At the optB88-vdW level, GaNiPt$_2$ (I4/mmm) (remark: doubtful: it includes the strain energy of another functional's geometry) shows a formation energy of -0.34 eV per atom. According to LDA, ZnPt$_2$Ni (P4/mmm) (remark: doubtful: it includes the strain energy of another functional's geometry) has a formation energy of -0.29 eV per atom. At the HISS level, ordered Co$_2$FeAl$_{0.5}$Ga$_{0.5}$ (Pmmn) (2/2 superlattice) shows a magnetic moment of 1.41 μB per atom. According to PET-OMat-S (machine-learned potential), BaRbP (F-43m) has a volume of 39.9 Å³ per atom. At the r2SCAN-L level, MoWGe4 (Cmme) (2 + 2 superlattice) shows a volume of 15.3 Å³ per atom. According to MACE-MPA-0 (machine-learned potential), Ga$_8$La$_2$MgCa (P-4m2) (1/1 superlattice) has a formation energy of -0.42 eV per atom. At the r2SCAN level, ordered In$_{0.5}$Ga$_{0.25}$Al$_{0.25}$Sb$_{0.5}$As$_{0.5}$ (Cm) (2/2 superlattice) shows a formation energy of -0.32 eV per atom. At the PET-OMat-S (machine-learned potential) level, Mn2Al4GaGe (P-3m1) (2 + 2 superlattice) shows a formation energy of -0.14 eV per atom. At the HSE06 level, Ir$_7$CoFe$_4$ (Cmmm) (remark: not the ground state) shows a magnetic moment of 1.39 μB per atom. According to optPBE-vdW, ordered Mo$_{0.5}$W$_{0.5}$Cr$_2$ (F-43m) (1/1 superlattice) has a volume of 13.2 Å³ per atom. At the HSE06 level, Cu2AlGaO4 (P2/c) (2 + 2 superlattice) shows a density of 5.705 g/cm³, a mean distance to the nearest neighbour of 1.880 Å, a lattice constant a of 5.923 Å, a lattice constant b of 5.844 Å, a lattice constant c of 5.049 Å and a β of the conventional cell of 106.5 °. At the HSE06 level, ordered In$_{0.5}$Ga$_{0.5}$P (P3m1) (2/2 superlattice) shows an elastic Debye temperature of 362.1 K.